Formula & Space group & Theory & Energy width ΔE of the transparent range above the lowest plasmon resonance [eV] & Width of the hyperbolic energy window [eV] & CIELAB chroma & L* & CIE a* & Color coordinate b* \\
\hline
Rb₃Au₇ & Cmmm & DFT-r2SCAN & 0.00 & 0.13 & 10 & 67 & 0.00 & -10 \\
LiY₂Zn₂ & P4/mbm & DFT-r2SCAN & 0.00 & 0.00 & 7 & 78 & -2 & -6 \\
LuSeS & P4/nmm & DFT-r2SCAN & 0.00 & 2.10 & 49 & 79 & 0.00 & 49 \\
LiCaBiTe & P4/nmm & r2SCAN+rVV10 & 0.00 & 1.71 & 27 & 60 & 27 & 5 \\
NaC₈ & R3m & r2SCAN+rVV10 & 1.06 & 1.65 & 79 & 80 & -14 & 78 \\
RaNbO₃ & Pm-3m & DFT-r2SCAN & 2.51 & 0.00 & 76 & 43 & 70 & 30 \\
ordered InTe₀.₅Se₀.₅ & R-3m & DFT-r2SCAN & 0.00 & 0.00 & 20 & 66 & -9 & -17 \\
TlIBr & I-4m2 & r2SCAN+rVV10 & 1.00 & 3.02 & 2 & 70 & -1 & 2 \\